First-principles data

transition-state theory on ωB97M-V//r2SCAN+rVV10 predicts that the etch step *Al + *OH + HF(g) → *Al-F + H2O(g) (HF turning OH into H2O) on AlN(0001) surface with 3/4 ML OH and 1/4 ML H2O atop the surface Al atoms (1.00 nm² cell) (remark: not checked against measurements; the polar slab has an unscreened field; the surface is metastable, as it has a lower form) has a log10 of the rate of crossing the barrier in s⁻¹ (from the gas at 1 Torr, per free site, 250 °C) of 2.5 and a log10 of the rate of crossing the barrier in s⁻¹ (from the gas at 1 Torr, per free site, 600 °C) of 2.1. RPBE predicts that Ru-for-Al substitution at the Σ5 (210)[001] symmetric tilt grain boundary in RuAl of CsCl type (one antisite atom per 1.19 nm²) (remark: not checked against measurements) has a Rice-Wang change in the work of separation per antisite atom (negative if embrittling) (antisite atom at its most stable site on either fracture surface) of 0.65 eV. r2SCAN+rVV10 predicts that Cr-doped monoclinic ZrO2 (P21/c) with Cr on 12.5% of cation sites and charge-compensating vacancies on 3.12% of O sites (stress-free, one quasi-random Zr28Cr4O62 cell) (remark: not checked against measurements) has an energy relative to the polar Pca21 phase of -44.8 meV per formula unit. LC-ωPBE-D3(BJ)/SMD//B3LYP-D4 gives SiGe cluster model Ge(SiH3)2F-H undergoing Ge-H oxidation by H2O2 in water (3 further explicit waters, etchant at 1 mol/L, multistep oxidation) (remark: this method missed its lab check; ωB97M-V's barriers for Ge and SiGe are far above those from measured etch rates) a Gibbs energy barrier at 25 °C (largest rise from the reactants or any minimum reached first) of 162.2 kJ/mol and a log10 of the Eyring rate per bond in s⁻¹ (25 °C, 1 mol/L of etchant) of -15.6.